Simulation summary

formula  system  theory  remark  O 1s core-level binding energy shift relative to the O average in the defect-free film [eV]
a-InGaZnO4 (low density, 5.53 g/cc)  O atom (neighbours Ga at 1.83 Å (which has 4 O), In at 2.07 Å (5 O), In at 2.27 Å (5 O); 2.6 Å from the defect) at interstitial H (charge -1; as H on metal; nearest metals In at 1.9 Å, In at 2.0 Å, In at 3.6 Å, In at 3.7 Å and In at 3.7 Å)  HSE06 ΔSCF on r2SCAN geometries  not checked against measurements; a learned potential made the glass; usually not the lowest form at this charge; without the cell's charged background, about 0.2 eV higher per unit of positive charge  -0.65